Simulation summary

An O atom (bonded to 2 Si at 1.65 to 1.67 Å with an angle of 143°; 2.4 Å from the defect's centre; 0.4 Å into the Si from the interface) at interstitial H (charge 0; spin moment 1 μB; at the interface) in a stack of Si₄O₅N₂-on-silicon system with (001) substrate orientation was studied in HSE06 ΔSCF (remark: atoms' shifts narrowly missed their lab check; one small model of the interface; the mean of any spin-split line; atoms move off their sites; includes this model's interface dipole), where its O 1s CLS vs. mean BE inside defect-free a-Si₄O₅N₂ equals -0.45 eV. Within r2SCAN+rVV10, the band of the antisymmetric N-C stretch of CH3 bonded to N (the higher in wavenumber of 2 such; 2 modes per cell) at the reacting site after the step N-H* + Hf(NMe2)4 → N-Hf(NMe2)3* + HNMe2 on AlN(10-10), with one NH2 on each top Al and one H on each top N (0.9 nm² cell) (remark: not checked against measurements; noisy force constants; the product may have lower forms) is found to have an out-of-plane IR intensity per cell of 17 km/mol. Within r2SCAN, cubic beryllium selenide (BeSe) (F4̄3m, cubic) (fully relaxed (111)[1̄1̄2] shear deformation) is found to have an elastic strain energy per atom at a shear strain of 1.4% of 0.5 meV/atom, an elastic strain energy per atom at a shear strain of 3.5% of 3.2 meV/atom, an elastic strain energy per atom at a shear strain of 7% of 13.2 meV/atom, an elastic strain energy per atom at a shear strain of 10.5% of 30.5 meV/atom, an elastic strain energy per atom at a shear strain of 14% of 55.4 meV/atom and an elastic strain energy per atom at a shear strain of 17.5% of 88.0 meV/atom. Within r2SCAN with a full core hole, an O atom (neighbours In at 2.04 Å (which has 6 O), In at 2.05 Å (5 O), In at 2.11 Å (6 O)) in amorphous indium gallium zinc oxide with an atomic ratio of In:Ga:Zn = 10:1:1 (defect-free, melt-quenched sample 5, broadened by 1 eV, energy scale aligned to the experimental peak of ZnO) (remark: not checked against measurements; a learned potential made the glass) is found to have a X-ray absorption cross-section σ at O K-edge peak 1 of 3 of 0.99 Mb, an absolute height of the 2nd of 3 peaks in the oxygen K-edge absorption spectrum of 0.68 Mb and a maximum cross-section of the 3rd of 3 peaks in the O K-edge absorption spectrum of 0.69 Mb.